DFT results

With HSE, we obtain for the Ba2CuGe2O7 (1 0 0) surface (#113) (4.2 Å thick layer) an E_vac − E_CBM of 2.58 eV.
With rVV10, we obtain for the YGaN2 (11-20) surface (#156) (5.3 Å thick layer) an E_vac − E_CBM of 3.03 eV.
Calculations on a 2D sheet of ScAgP2Se6 (#163) (4L) with HISS (remark: doubtful: the cell may not be fully relaxed) yield an E_vac − E_CBM of 3.72 eV.
With HSE12s, we obtain for the KCaBiI6 (11-20) surface (#149) (3.9 Å thick layer) an E_vac − E_CBM of 3.99 eV.
With rVV10, we obtain for a 2D sheet of GaS2 (#2) (3L) an E_vac − E_CBM of 4.30 eV.
With GGA-PBEsol, we obtain for the KBiSSe (11-20) surface (#160) (8.3 Å thick layer) an E_vac − E_CBM of 2.63 eV.
Calculations on the MgZnSe2 (0 1 0) surface (#26) (14.2 Å thick layer) with HSEsol yield an E_vac − E_CBM of 3.54 eV.
With HSE, we obtain for the (100) surface of zircon-type LuVO4 (I41/amd) (3.5 Å film) an E_vac − E_CBM of 3.11 eV.
Calculations on the (11-20) surface of HgZnO2 (R-3m) (4.8 Å film) with r²SCAN+D4 yield an E_vac − E_CBM of 4.02 eV.
Calculations on the β-KBH4 (0 0 1) surface (13.0 Å thick layer) with GGA-PBEsol yield an E_vac − E_CBM of 0.94 eV.
Calculations on the ScCuSnSe2Te (0 1 0) surface (#63) (13.4 Å thick layer) with r²SCAN+SOC yield an E_vac − E_CBM of 3.96 eV.
With GGA-PBEsol, we obtain for the Mg2CdN2 (1 1 0) surface (#139) (6.6 Å thick layer) an E_vac − E_CBM of 3.76 eV.
Calculations on the (010) surface of Ca2AlGeAs (P21/m) (4.2 Å film) with r²SCAN+rVV10 yield an E_vac − E_CBM of 3.00 eV.
With vdW-DF3-opt2, we obtain for the Ba2V2O7 (1 1 0) surface (#12) (12.3 Å thick layer) an E_vac − E_CBM of 2.35 eV.
Calculations on the (10-10) surface of KFeMo2O8 (P-3m1) (14.8 Å film) with LDA+U yield an E_vac − E_CBM of 4.88 eV.
Calculations on the NaIn2I3 (0 0 1) surface (#71) (14.3 Å thick layer) with r²SCAN yield an E_vac − E_CBM of 3.09 eV.
With r²SCAN+D3(BJ), we obtain for a 2D sheet of SnPtS3Se (#8) (2L) (remark: doubtful) an E_vac − E_CBM of 4.91 eV.
Calculations on the LiAuH2 (11-20) surface (#166) (14.1 Å thick layer) with rev-vdW-DF2 (remark: doubtful: the k-points may have missed a band edge, or a crossing of bands) yield an E_vac − E_CBM of 4.22 eV.
Calculations on a (110)-oriented film of Pb3S2I2 (slab thickness of about 12 Å, surface indexed in the ordered cell) with SCAN+rVV10 yield an E_vac − E_CBM of 3.68 eV.
With r²SCAN+rVV10, we obtain for the In3AlAs4 (11-20) surface (#156) (6.3 Å thick layer) an E_vac − E_CBM of 4.24 eV.
Calculations on the (001) surface of BaSO4 (Pnma) (7.1 Å film) with GGA-PBEsol yield an E_vac − E_CBM of 1.39 eV.
Calculations on the SrSiAs2 (1 1 0) surface (#122) (7.5 Å thick layer) with PBEsol+D3(BJ) yield an E_vac − E_CBM of 2.80 eV.
With v2-sregTM, we obtain for a sheet of Sc2Sb2Se3Te3 (remark: doubtful) an E_vac − E_CBM of 4.17 eV.
Calculations on a 2D sheet of InSiTe3 (#162) (number of layers: 1) with rev-vdW-DF2 yield an E_vac − E_CBM of 4.58 eV.